- SiO2 on Si(001) under 1.5% biaxial compression, Si atom (bonded to 3 O at 1.62 to 1.64 Å and 1 Si at 2.39 Å; 1.5 Å from the defect's centre; 1.3 Å into the amorphous SiO2 from the interface) at an O vacancy (charge 0; 2.7 Å into the amorphous SiO2 from the interface) in a stack: PBEsol ΔSCF on HSE06 geometries (remark: atoms' shifts narrowly missed their lab check; one small model of the interface; the frozen core made Si's shifts 12% too large in test molecules; includes this model's interface dipole) Si 2p binding energy minus its mean over interior atoms of the silicon without the defect 2.84 eV, initial-state part of ΔEB(Si 2p) w.r.t. the mean EB of interior sites in the Si with the defect absent 1.40 eV, Si 2p BE shift due to core-hole screening, relative to the mean line inside the Si in the absence of the defect 1.44 eV